DFT results

- SiO<sub>2</sub>(101) (α-cristobalite, 4.9 single silanols/nm²), band of the Si-O stretch of OH bonded to Si (mixed with the bend of OH bonded to Ge; motion of the slab's own bonds; 4 modes per cell) at the reacting site before the step Ge-O-H* + Hf(NMe2)4 → Ge-O-Hf(NMe2)3* + HNMe2 (earlier: GeCl4 binds at O-H and loses Cl as HCl, then H2O replaces the grafted group's Cl with OH, releasing HCl (three times)), 1.6 nm² surface cell: r2SCAN+rVV10 (remark: not checked against measurements) infrared intensity per cell for polarization perpendicular to the surface 280 km/mol